Computed values

r²SCAN predicts that GaNiCe (P-62m) (remark: metallic, and in good metals electrons carry most of the heat) has a K/G of 2.43, a longitudinal wave velocity of 4.36 km s⁻¹, a shear wave velocity of 2.25 km s⁻¹, an average acoustic velocity of 2.51 km s⁻¹, a T_D of 286 K and a minimum lattice contribution to the thermal conductivity of 0.72 W/(m K).
r²SCAN predicts that Al2FeLa6 (P-62m) has an Al 3p orbital occupancy per atom of 2.2 and a centroid of the occupied Al 3p PDOS (E_F = 0) of -1.00 eV.